With ωB97M-V//ωB97X-D3(BJ), we obtain for the reactant adduct of the vapor-phase abstraction step RhH(CO)₄ + Cl → Rh(CO)₄ + HCl (doublet spin state) (remark: not checked against measurements) an enthalpy minus the summed enthalpies of the isolated reactants, all at 298 K of -114.5 kJ/mol. Calculations on the pre-reactive complex for gas-phase ligand exchange between TaBr₅ and SiH₂I₂ to form TaBr₄I and SiH₂BrI (spin multiplicity 1) with r2SCAN-D4//ωB97X-D3(BJ) (remark: not checked against measurements) yield an enthalpy minus the summed enthalpies of the isolated reactants, all at 298 K of -7.3 kJ/mol.